Simulation summary

* amorphous InGaZnO<sub>4</sub> (a-InGaZnO<sub>4</sub>), O atom (bonded to 1 In, 2 Ga and 1 Zn; 3.96 Å from the defect) at interstitial H (charge -1; as H on metal; nearest metals Zn at 1.7 Å, Ga at 1.9 Å, In at 3.0 Å, In at 3.3 Å and Zn at 3.4 Å): LAK on r2SCAN geometries (remark: such values missed their lab check; a learned potential made the glass; usually not the lowest form at this charge) ¹⁷O quadrupole coupling constant (C_Q) -2.47 MHz